Calculated properties

crystal & space group & case & theory & remark & result \\
\hline
Gd-substituted rutile TiO$_2$ (12-f.u. supercell, 2 Gd_Ti, 1 oxygen vacancy) & - & most stable configuration found, fully relaxed cell, P1 symmetry, parent rutile axes a ≤ b, monodomain response at 0 K and fixed strain & r2SCAN+rVV10 with PBEsol's Born charges and ε∞ & this method missed its lab check; the rutile cell is partly reconstructed; the rutile cell can't hold a distortion that may lower it; the cell is polar, so this may be a frozen ferroelectric's response; undoped rutile TiO2 comes out much too soft & mean static permittivity 46.1; static permittivity along a 32.2; static permittivity along b 34.9; static permittivity along c 71.2 \\
IGZO & R3m & substitutional Hf impurity at the Zn site, ordered host, defect in charge state +2 & GGA-PBEsol & its small supercell probably lowers the symmetry & distance from Hf to O (the 3 nearest O) 1.98 Å; stretching force constant between Hf and O (the 3 nearest O) 15.6 eV/Å²; distance from Hf to O (the 4th nearest O) 1.98 Å; stretching force constant between Hf and O (the 4th nearest O) 13.6 eV/Å²; distance from Hf to O (the 5th nearest O) 2.30 Å; stretching force constant between Hf and O (the 5th nearest O) 1.1 eV/Å² \\
amorphous Si$_3$N$_4$ with 4.3 NH$_2$ and 4.3 NH per 100 Å² of surface & - & reaction Mo(NMe2)4 → MoC8H24N4* (in which the surface's N-Si bond parts; Mo(NMe2)4 = tetrakis(dimethylamido)molybdenum), 10 Pa gas pressure, 1.16 nm² cell & transition-state theory on rev-vdW-DF2//r2SCAN+rVV10 & this method missed its lab check on sticking probabilities; a structure isn't fully relaxed; its edge-sharing tetrahedra may be unusually reactive; one patch of a glass that a learned potential made; the adsorbed and transition states count from slightly different forms of the surface; the slab has a lower form; with estimated vibrations & log10 of the rate constant of the reaction from the adsorbed state in s⁻¹ (250 °C) -2.4 \\
the gas-phase dissociative electron attachment e⁻ + Ga(acac)2 → Ga(acac) + acac⁻ & - & acac: acetylacetonato & B2GP-PLYP-D3(BJ)//ωB97X-D3(BJ) & not checked against measurements & thermochemical threshold energy at 0 K -0.74 eV \\
clean Ru(0001) & - & HfCl4 adsorbed on a full inhibitor layer of trichloro(propyl)silane (bound by Si(nPr)Cl3 → SiC3H7Cl* + 2 Cl*; 1.3 per nm²), less one molecule per cell,, 10 Pa gas pressure, 1.57 nm² cell & transition-state theory on rev-vdW-DF2//r2SCAN+rVV10 & not checked against measurements; with estimated vibrations & log10 of the equilibrium fractional coverage by the intact molecule, ignoring reactions (250 °C) 0.0 \\
gas-phase dissociative electron attachment e⁻ + GeMe(NH2) → Ge(NH2)⁻ + CH3 & - & - & PBE0-D3(BJ)//ωB97X-D3(BJ) & not checked against measurements & thermochemical threshold energy at 0 K 2.40 eV \\
alpha-aluminium oxide & - & substitutional Cu impurity at the Al site, neutral defect with 2 unpaired electrons, concentration 1 × 10²⁰ cm⁻³, directionally averaged & HSE06 (partly with r2SCAN force constants) + T-matrix and Boltzmann transport & the same calculation in r2SCAN missed its lab check; leaves out scattering by the defect's spin or reorientation & reduction of the lattice thermal conductivity at 300 K 11 %; added thermal resistivity at 300 K 3.2 m K/kW \\
wurtzite GaN alloyed with Gd at 8.33% of the cation sites & - & (0001) film, equibiaxial strain +3%, one SQS realization, cell contents Ga$_{44}$Gd$_4$N$_{48}$ & r2SCAN+rVV10 & not checked against measurements & static permittivity perpendicular to c (at fixed strain) 11.29; static permittivity along c (at fixed strain) 12.27 \\
L11 PtCu & - & (10$\bar{1}$0)-oriented single crystal, current direction [$\bar{1}$2$\bar{1}$0], completely diffuse boundary scattering at the surfaces & r2SCAN + a Boltzmann size-effect model & not checked against measurements; its bulk resistivity comes from a calculation that missed its lab check & square-wire resistivity at 295 K (5 nm wide) 9.91 μΩ cm; square-wire resistivity at 295 K (10 nm wide) 6.84 μΩ cm; square-wire resistivity at 295 K (20 nm wide) 5.09 μΩ cm \\
Ru segregant at the Σ11 (113)[1$\bar{1}$0] STGB in fcc Cu & - & 0.85 nm² per solute atom & r2SCAN meta-GGA & only its sign was checked against measurements & Rice-Wang change in the work of separation per solute atom (negative if embrittling) (solute left where the cleavage finds it) 0.71 eV; change in the work of separation per area (solute left where the cleavage finds it) 0.13 J/m² \\
gaseous ZrF3(C2H4) & - & name: (ethylene)trifluorozirconium & ωB97M-V//ωB97X-D3(BJ) & not checked against measurements & adiabatic ionization energy 7.06 eV \\
dissociative attachment (e + SBr → S⁻ + Br, gas phase) & - & - & r2SCAN-D4//ωB97X-D3(BJ) & not checked against measurements & thermochemical threshold energy at 0 K 0.56 eV \\